First-principles data

hexagonal La2O3 in P-3m1, F on O's site next to Si on La's site, charge 0, at a 4-fold site of O, C1 but nearly Cs symmetry; PBEsol at r²SCAN's lattice; mean distance from Si to 2 O neighbours (for the defect's Si) 1.748 Å; mean distance from F to 3 La neighbours (for the defect's F) 2.461 Å
m-HfO<sub>2</sub>, Nb incorporated on the Hf sublattice paired with Si incorporated on the Hf sublattice, charge state -1, C1 symmetry; r2SCAN; mean distance from Si to 2 O neighbours (for the defect's Si) 1.714 Å; net spin moment 2 μB